DFT results

an O vacancy near the interface of amorphous SiO2 on amorphous InGaZnO4 (3.3 Å into the amorphous InGaZnO4 from interface 1, at a site bonded to 1 Ga + 1 In + 2 Zn) was studied in HSE06 (remark: one site in one model), where its net spin moment, q = 0 equals 0.00 Bohr magnetons and its shortest Ga-In distance across the vacancy in charge state 0 equals 2.74 Å.
a Ge vacancy near the interface of pseudomorphic Si0.75Ge0.25 on Si(001) (7.6 Å into the Si0.75Ge0.25 from interface 1, at a site bonded to 2 Ge + 2 Si) was studied in HSE06 (remark: one site in one model), where its net spin moment, q = 0 equals 0.00 Bohr magnetons and its shortest Si-Ge distance across the vacancy in charge state 0 equals 2.90 Å.